Computed values

According to r2SCAN-D4//ωB97X-D3(BJ), electron-impact cracking of SOBr$_2$ gas to SBr$_2$⁺ + O + 2e⁻ (remark: not checked against measurements) has a thermochemical threshold energy at 0 K of 13.44 eV.
At the HSE06 on r2SCAN geometries level, an In atom (neighbours O at 2.11, 2.16, 2.19, 2.19, 2.20 and 2.27 Å; nearest metal Ga at 3.12 Å; 2.08 Å from the defect) at an O vacancy (charge +2; the missing O was bonded to 2 In and 2 Ga; nearest metals In at 2.1 Å, Ga at 2.4 Å, Ga at 2.5 Å, In at 2.5 Å and Ga at 3.6 Å) in amorphous oxide of In and Ga in the atomic ratio 1:2 (remark: such values missed their lab check, which had only other elements; a learned potential made the glass) shows a quadrupole coupling C_Q of ¹¹⁵In of 132 MHz and a field-gradient asymmetry η of 0.87.